Simulation summary

zinc blende SiGe, Zn incorporated on the Si sublattice (Zn_{Si}), an ordered alloy, charge -1, spin 1/2, about Cs symmetry, nucleus: Ge with 4 Si at 2.40 to 2.41 Å, 3.89 Å from the atom with the most spin, mean of 2 alike by r2SCAN on HSE06 geometries (remark: probably depends on the cell's size; the isotropic part lacks core polarization) => ⁷³Ge isotropic HF parameter a -4.90 MHz, uniaxial part (A∥ − A_iso)/2 of the Ge-73 hyperfine tensor -1.91 MHz